cyclo[C(CHCH2)CHCHCHCHCH](ads) + O(ads) → cyclo[C(CHCH)CHCHCHCHCH](ads) + OH(ads) on Ru(0001)
functional: harmonic transition-state theory on rev-vdW-DF2
remark: this method missed its lab check on barriers
log10 of the forward rate constant in s⁻¹ (200 °C, per site at unit coverages): -1.7
log10 of the forward rate constant in s⁻¹ (300 °C, per site at unit coverages): 0.9
log10 of the forward rate constant in s⁻¹ (400 °C, per site at unit coverages): 2.7
log10 of the backward rate constant in s⁻¹ (300 °C, per site at unit coverages): 4.8

dissociation of adsorbed NH2NH into adsorbed NHNH and H on Mo(111)
functional: harmonic transition-state theory on rev-vdW-DF2
remark: this method missed its lab check on barriers
log10 of the forward rate constant in s⁻¹ (200 °C): 6.5
log10 of the forward rate constant in s⁻¹ (300 °C): 7.7
log10 of the forward rate constant in s⁻¹ (400 °C): 8.5
log10 of the backward rate constant in s⁻¹ (300 °C, per site at unit coverages): 4.5